When In2V3Cl8 in P63/mmc is calculated with r²SCAN+rVV10, the density is 3.32 g/cm³ and the E<sub>coh</sub> per atom is 3.84 eV atom⁻¹. We ran rev-vdW-DF2 on Nb4 O20 P3 Sb1 in No. 81 and found that its V/N is 12.3 Å^3/atom. When Al1 Ga3 O6 in No. 11 is calculated with r2SCAN, the B<sub>0</sub> is 188 GPa. When Cu2 Mn1 P2 in No. 164 is calculated with r2SCAN, the formation energy is -0.23 eV atom⁻¹. When B4 Mg1 O10 Tl2 in No. 14 is calculated with r2SCAN, the magnetic moment is 0.00 Bohr magnetons per atom. We ran r²SCAN+rVV10 on Mo2 Si2 Te7 in No. 5 and found that its B<sub>0</sub> is 25 GPa. When Si1 Sr1 Zn1 in No. 194 is calculated with r2SCAN, the V/N is 23.8 Å^3/atom. When HfMo7N12 in Cm is calculated with r2SCAN, the density is 7.50 g/cm³, the energy relative to competing phases is 44 meV/atom, the E<sub>coh</sub> per atom is 5.80 eV atom⁻¹ and the density of states at the Fermi energy is 0.21 per eV per atom. When Cu1 Hf1 K1 Se3 in No. 63 is calculated with r2SCAN, the density is 5.96 g/cm³, the energy relative to competing phases is -25 meV/atom and the E<sub>coh</sub> per atom is 4.41 eV atom⁻¹. We ran r2SCAN on Bi3 K3 S2 Se4 in No. 164 and found that its calculated bandgap is 1.15 eV. When the (02-1) surface of Ca2Zr3O8 in P-1 is calculated with r2SCAN, the r2SCAN-calculated energy of nondissociative adsorption of H<sub>2</sub> is -0.14 eV. We ran r²SCAN+rVV10 on Mg1 O6 Pb1 Te1 in No. 163 and found that its density is 6.97 g/cm³, its energy relative to competing phases is 64 meV/atom and its E<sub>coh</sub> per atom is 4.23 eV atom⁻¹. When orthorhombic Gd<sub>2</sub>Mo<sub>3</sub>O<sub>12</sub> is calculated with r2SCAN, the formation energy is -2.69 eV atom⁻¹. When Al16 Li16 S2 Se37 Zn8 in No. 1 (gap: HSE06) is calculated with the Bethe-Salpeter equation (on r²SCAN's bands, from HSE06's gap), the E<sub>opt</sub> (lowest bright exciton, band gap from HSE06) is 2.78 eV. We ran r²SCAN+rVV10 on Ac7 Ba1 Sb5 Se1 Te2 in No. 160 and found that its B<sub>0</sub> is 52 GPa. When Mn8Pt7Si in I4/mmm is calculated with r2SCAN, the V/N is 14.5 Å^3/atom.